bare Mo(110), reaction imidazole → N2C3H3* + H* (by N-H scission), 1.12 nm² cell, gas at 10 Pa
functional: transition-state theory on optB88-vdW//r²SCAN+rVV10
remark: r2SCAN+rVV10 missed its lab check on sticking probabilities; with estimated vibrations
decadic logarithm of the rate coefficient in s⁻¹ for reaction out of the adsorbed state at 250 °C: 5.3

clean (100)-oriented TiN surface, surface N atom (bonded to 5 Ti, and to Hf of the adsorbate; level with the adsorbate-free surface's top heavy atom) beside intact adsorbed HfF4, θ = 0.86 nm⁻²
functional: r²SCAN ΔSCF on r²SCAN+rVV10 geometries
remark: its lab check passed, but had no case like this
BE(N 1s) relative to the Fermi edge with single-line experimental calibration: 397.71 eV
XPS chemical shift of N 1s from the substrate component: 0.49 eV
initial-state term of ΔE$_B$(N 1s) relative to the substrate line: 0.28 eV
N 1s final-state shift vs. the substrate line: 0.21 eV

cobalt disilicide (CoSi$_2$) [Fm$\bar{3}$m], cubic fluorite, constant equitriaxial tension of 2 GPa plus stretching along [111], other σ components relaxed, Δσ and Δε taken from the equitriaxial state
functional: r²SCAN
remark: the structure may change to another form before the highest stress; past the first instability in r2SCAN
lateral strain in the [1$\bar{1}$0] direction at 25% elongation: -5.2 %
lateral strain in the [1$\bar{1}$0] direction at 27.5% elongation: -5.6 %
lateral strain in the [1$\bar{1}$0] direction at 30% elongation: -6.0 %
lateral strain in the [1$\bar{1}$0] direction at 32.5% elongation: -6.4 %
lateral strain in the [1$\bar{1}$0] direction at 35% elongation: -6.9 %
lateral strain in the [1$\bar{1}$0] direction at 37.5% elongation: -7.6 %

one absorbed water molecule (undissociated or split into a hydroxyl pair) in an amorphous oxide with cation ratio In:Ga:Zn = 3:1:2, at a site beside a void where it rests at charge 0 as two hydroxyls, with O bonded to Zn at 1.97 Å, Zn at 2.04 Å, In at 2.34 Å, and O bonded to Zn at 1.95 Å, Zn at 2.16 Å, In at 2.28 Å, Fermi level at the conduction band minimum, against water vapour
functional: HSE06 (relaxed in HSE06)
remark: a learned potential made the glass; not checked against measurements, and a related check on crystals missed; without dispersion; one site in one model
E$_{form}$, charge state 0: -0.34 eV

charge-compensated Ni-doped tetragonal HfO$_2$ (P42/nmc) with Ni on 3.12% of cation sites and vacancies on 1.56% of O sites, fully relaxed, single Hf$_{31}$NiO$_{63}$ SQS
functional: HSE
remark: not checked against measurements; the tetragonal cell is distorted, and is tetragonal only on average; the cell is held, and may deform if free
average high-frequency dielectric constant ε$_∞$: 4.41

(0001) face of 4H-SiC with one hydrogen atom bonded to every surface silicon atom, etch step (*C)2SiF2 + HF(g) + H2O(g) → (*C)SiF3 + *CH + H2O(g) (HF breaking the Si-C back bond, with H2O as the proton's relay; once the site has reacted with 1 HF), A$_{cell}$ = 0.98 nm²
functional: HSE06-D3(BJ)//r²SCAN+rVV10
remark: not checked against measurements; on the hexagonally stacked one of this polytype's two terraces; other bonds change too
reaction energy ΔE$_r$ (free reactants → free products): -0.78 eV
reaction energy from separated reactants to adsorbed products: -0.93 eV
E$_{des}$ of the gaseous product: 0.15 eV

reaction CuF(NH$_2$)(g) + e⁻ → CuF⁺(g) + NH$_2$⁻(g) + e⁻
functional: CCSD(T)//ωB97X-D3(BJ)
remark: not checked against measurements
0 K thermochemical threshold energy: 12.38 eV

zircon-type hafnium orthosilicate, vacancy–phosphorus complex (VO–PSi), lowest-energy structure taken separately for each charge
functional: HSE
remark: not checked against measurements
relaxation volume at charge -3, Fermi level at the top of the valence band: 9.4 Å^3
relaxation volume for q = -3, E$_F$ at the CBM: -2.4 Å^3
strain derivative of the defect formation energy, dE_f/dε, for biaxial tension in the (001) plane, q = -3, E$_F$ at the VBM: -202 meV/%
strain derivative of the defect formation energy for uniaxial stress along [100] (tensile strain positive), charge state -3, E$_F$ at the VBM, minimum over defect orientations: -127 meV/%
upper limit over orientations of the formation energy vs. tensile strain slope, uniaxial stress along [100], charge -3, Fermi energy at the valence band edge: -65 meV/%

indium gallium zinc oxide (ZnInGaO$_4$) [R3m], cobalt-on-gallium substitution (CoGa)
functional: r²SCAN
number of unpaired electrons per defect of charge +2: 4
number of unpaired electrons per defect of charge +1: 3
number of unpaired electrons per defect of charge -1: 3
local magnetic moment on the Co atom in charge state +2, within its PAW sphere: 2.42 Bohr magnetons
local magnetic moment on the Co atom in charge state +1, within its PAW sphere: 2.28 Bohr magnetons
local magnetic moment on the Co atom in charge state -1, within its PAW sphere: 2.65 Bohr magnetons

the aqueous cleavage of the Zr-O bond of ZrF3-OZr(OH)3 (a cluster model of ZrO2) by HF2⁻, 3 further explicit waters, etchant at 1 mol/L, a path on which the metal first binds the new group
functional: r²SCAN-D4/SMD//B3LYP-D4
remark: this method missed its lab check; the metal has fewer neighbors than in many solids, so may react far more easily than its film; the metal may hold too few waters; ωB97M-V's barriers on metals are below measured ones; forms with a further bridge, which can be much lower, were left out
ΔG‡(25 °C, largest rise from reactants or any earlier minimum): 45.6 kJ mol⁻¹
log10 of the per-bond transition state theory rate in s⁻¹ at 25 °C in 1 M etchant: 4.8

all-amorphous HfO$_2$-on-Al$_2$O$_3$ stack, O vacancy (charge 0; 0.3 Å into the amorphous Al2O3 from the interface; nearest its centre are Al at 1.6 Å, Hf at 1.8 Å and Hf at 2.1 Å) in a stack
functional: PBEsol on HSE06 geometries
remark: atoms' shifts narrowly missed their lab check; one small model of the interface
change in initial-state Al 2p binding energy caused by the defect at one atom 1.6 Å from its centre: -0.02 eV
change in initial-state Hf 4f binding energy caused by the defect at one atom 1.8 Å from its centre: -0.04 eV
change in initial-state Hf 4f binding energy caused by the defect at one atom 2.1 Å from its centre: -0.23 eV
change in O 1s binding energy on introducing the defect (initial-state model, single-atom value, 3rd highest among 3 kinds of site 2.4 Å from the defect centre): 0.02 eV
defect-induced initial-state O 1s binding-energy shift for one atom 2.4 Å from the defect center (2nd highest value among 3 site types at that distance): 0.26 eV
initial-state O 1s BE shift due to the defect for the atom with the highest of 3 distinct values 2.4 Å from its center: 0.44 eV

non-crystalline In-Ga oxide of metal composition In:Ga = 2:1, O atom (neighbours Ga at 1.86 Å (which has 3 O), In at 2.09 Å (6 O), In at 2.29 Å (5 O), In at 2.37 Å (6 O); 2.78 Å from the defect) at an O vacancy (charge +1; the missing O was bonded to 1 In and 2 Ga; nearest metals Ga at 1.8 Å, Ga at 2.1 Å, In at 2.3 Å, In at 3.1 Å and In at 3.5 Å)
functional: HSE06 on r²SCAN geometries
remark: not checked against measurements; a learned potential made the glass; it may ionize in a larger cell; this form is never the stable one in HSE06
Fermi contact coupling A$_{iso}$ of ¹⁷O: -49.6 MHz
smallest-magnitude ¹⁷O A-tensor principal component: -38.1 MHz
intermediate-magnitude principal value of the ¹⁷O hyperfine tensor: -38.6 MHz
principal ¹⁷O hyperfine coupling constant of largest magnitude: -72.0 MHz

gas-phase reaction e + POF$_3$ → POF$_2$ + F⁺ + 2e
functional: ωB97M-V//ωB97X-D3(BJ)
remark: not checked against measurements
0 K thermochemical threshold energy: 23.48 eV

tetragonal rutile stannic oxide, mercury-on-tin substitution (HgSn), charge -2, atom: O with 2 Sn at 1.97 to 1.98 Å and 1 Hg at 2.29 Å, 2.3 Å from the defect
functional: PBEsol ΔSCF on r²SCAN geometries
remark: such values missed their lab check
O 1s core-level shift relative to the perfect crystal: -1.53 eV

[SnF$_2$(OH)$_2$]²⁻ dissolved in water, SS-4 geometry, singlet spin state
functional: B3LYP-D4/C-PCM with no outer waters
largest harmonic wavenumber: 3780 cm-1

saturated AlN(10$\bar{1}$0) with one Al–NH$_2$ bond per topmost Al and one N–H bond per topmost N, band of the symmetric N-H stretch of weakly hydrogen-bonded NH2 bonded to Al and Mo (one mode per cell) at the reacting site after the step N-H* + MoO2Cl2 → N-MoO2Cl* + HCl, 0.9 nm² per periodic cell
functional: rev-vdW-DF2
remark: not checked against measurements; the product may have lower forms
I$_{IR}$ per cell (E ⊥ surface): 0.1 km/mol

a-InGaZnO (In:Ga:Zn = 3:1:1), O atom (bonded to 2 In and 1 Ga; 3.04 Å from the defect) at an O vacancy holding one H (charge -1; as H on metal; the missing O was bonded to 2 In and 2 Zn; nearest metals Zn at 2.0 Å, In at 2.3 Å, In at 2.4 Å, Ga at 2.5 Å and Zn at 2.6 Å)
functional: r²SCAN
remark: not checked against measurements; a learned potential made the glass; it may ionize in a larger cell; metals trap two of the electrons, and in HSE06 such forms are almost never as stable as charge +1; without the cell's charged background, about 0.2 eV higher per unit of positive charge; with the core hole its sign may differ
O 1s binding energy shift without final-state effects, relative to the O average in the defect-free film: -0.06 eV
O 1s binding energy shift in the initial-state approximation, relative to the same atom without the defect: 0.15 eV

reaction TiCl4(g) + 5/2 SiH4(g) → TiSi2(s) + 1/2 SiCl2(g) + 7/2 H2(g) + 3 HCl(g)
functional: r²SCAN+rVV10//rev-vdW-DF2
remark: this method missed its lab check, putting depositions too far uphill
ZPE-uncorrected reaction energy (electronic energies only): 3.05 eV
Δ$_r$G at 200 °C, p$_i$ = 1 bar for every gas: 1.00 eV
Δ$_r$G at 300 °C, p$_i$ = 1 bar for every gas: 0.60 eV
Δ$_r$G at 400 °C, p$_i$ = 1 bar for every gas: 0.19 eV

Ba$_2$Bi [I4/mmm], DFT-r2SCAN optimised crystal structure
functional: LAK + Boltzmann transport with a constant relaxation time
remark: the same calculation in r2SCAN missed its lab check on Hall coefficients for a constant mean free path; without dispersion, so weakly bound layers or chains may lie too far apart; the mean Hall coefficient's sign depends on the scattering that is assumed; so anisotropic that a polycrystal's value can lie far from the mean
ordinary R$_H$ (B ∥ a, B → 0, 295 K): 15.4 ×10⁻¹⁰ m³/C
ordinary weak-field Hall coefficient at 295 K with the field along the c axis (negative for electron-like carriers): -3.95 ×10⁻¹⁰ m³/C
ordinary Hall effect (OHE) coefficient averaged over orientations at 295 K (weak field, negative for electrons): 8.98 ×10⁻¹⁰ m³/C

formation of SnCl and SiH$_3$Cl from SnCl$_2$ and SiH$_3$ via gas-phase abstraction
functional: PW6B95-D3(BJ)//ωB97X-D3(BJ)
remark: the same calculation in ωB97M-V missed its lab check on activation energies
enthalpy of the doublet transition state relative to the separated reactants at 298 K: -42.9 kJ mol⁻¹

NO(a) → N(a) + O(a) dissociation step on the Rh(211) facet
functional: r²SCAN+rVV10//rev-vdW-DF2
remark: not checked against measurements; the slab's lower magnetic state isn't used
ΔE of reaction with adsorbates at infinite separation: -1.21 eV

oxygen interstitial (O_i) in amorphous Ga$_2$O$_3$, peroxide configuration when the defect charge is 0, one O coordinated to Ga at 1.93 and 2.05 Å, the other to Ga at 1.85 and 2.02 Å, Fermi energy at the conduction band edge, relative to ½O$_2$
functional: HISS
remark: a learned potential made the glass; not checked against measurements, and a related check on crystals missed; one site in one model
E$_{form}$, charge state 0: 1.15 eV
E$_{form}$, charge state -2: -3.29 eV

fluorine-terminated m-ZrO$_2$($\bar{1}$11) with a F surface density of 18.0 nm⁻², reaction ZrCl2* + 2 F* → Zr vacancy + ZrF2Cl2(g) at a top Zr atom (originally bonded to already come out onto the surface, 6.4 Å from its site, and has 6 F), rebuilt surface geometry, in-plane cell area 1.33 nm²
functional: r²SCAN+rVV10
remark: not checked against measurements; the surface has many rebuilt forms, and lower ones may exist; the surface is metastable, as it has a lower form
desorption energy of the volatile etch product: 2.45 eV

H$_2$ on Ru(0001) in the presence of preadsorbed Cp (1.3 × 10¹⁴ cm⁻²), slab cell with a surface area of 1.59 nm²
functional: rev-vdW-DF2
remark: this method missed its lab check on clean surfaces
adsorbate binding energy (negative = attractive): -0.48 eV